DFT results

Crystal & Case & Functional & Remark & Initial-state chemical shift of the O 1s binding energy from its mean in the defect-free film [eV] & Initial-state ΔBE(O 1s) vs. the same atom without the defect [eV] \\
\hline
amorphous indium gallium zinc oxide with an atomic ratio of In:Ga:Zn = 1:3:2 & O atom (bonded to 1 Ga and 3 Zn; 3.21 Å from the defect) at an O vacancy (charge +2; the missing O was bonded to 1 In, 1 Ga and 2 Zn; nearest metals Ga at 1.9 Å, Zn at 2.3 Å, Zn at 2.3 Å, In at 2.8 Å and Zn at 3.4 Å) & r2SCAN meta-GGA & not checked against measurements; a learned potential made the glass; without the cell's charged background, about 0.2 eV higher per unit of positive charge; with the core hole its sign may differ & 0.55 & -0.04 \\
amorphous In-Ga oxide (In:Ga = 2:1) & O atom (neighbours Ga at 1.98 Å (which has 4 O), Ga at 2.16 Å (6 O), In at 2.19 Å (6 O), In at 2.24 Å (5 O); 2.29 Å from the defect) at an O vacancy holding one H (charge +1; as H on metal; the missing O was bonded to 1 In and 2 Ga; nearest metals Ga at 1.8 Å, Ga at 2.0 Å, In at 2.6 Å, In at 3.3 Å and In at 3.3 Å) & r2SCAN meta-GGA & not checked against measurements; a learned potential made the glass; without the cell's charged background, about 0.2 eV higher per unit of positive charge; with the core hole its sign may differ & 0.69 & 0.26 \\